Calculated properties

Calculations on Ge2IrNi (Pmn2_1) with MS2 yield a DOS within ~0.2 eV of EF of 0.170 states/eV per atom.
Calculations on NbO6Sr2Ti (P4/mmm) ((001) in-plane biaxial strain of -3%, no out-of-plane cell relaxation) with vdW-DF-cx yield a DOS within ~0.2 eV of EF of 0.184 states/eV per atom.
Calculations on Hf3Co3GeSi2 (P-6) with AM05 yield a DOS within ~0.2 eV of EF of 0.671 states/eV per atom.
Calculations on rock-salt SSc (Fm-3m) with PBEsol yield a DOS within ~0.2 eV of EF of 0.504 states/eV per atom and an average band velocity magnitude at EF of 7.553 10⁵ m/s.
With PBE, we obtain for L12 GeNi3 (cell parameters taken from Ni3Si) (remark: doubtful) a DOS within ~0.2 eV of EF of 0.453 states/eV per atom.
Calculations on Cr2HfW2Zr (Imm2) with revTPSS yield a DOS within ~0.2 eV of EF of 0.536 states/eV per atom.
With optB88-vdW, we obtain for Ni2CoSn (Fm-3m) a DOS within ~0.2 eV of EF of 1.588 states/eV per atom, an average band velocity magnitude at EF of 1.892 10⁵ m/s, a DOS spin polarization near EF of -64.13 % and a max. atomic spin moment ms of 1.432 μB.
With PBE+SOC, we obtain for AlAs2CaLi (Pmmm) a DOS within ~0.2 eV of EF of 0.450 states/eV per atom.